Simulation summary

## CsCr2TiO8 [C2/m]
r²SCAN+U results
formation energy: -2.20 eV per atom

## MnTl₃Se₄ [No. 217]
r²SCAN+rVV10 results
nearest neighbours (Mn–Se): 2.27 Å
nearest neighbours (Tl–Se): 3.13 Å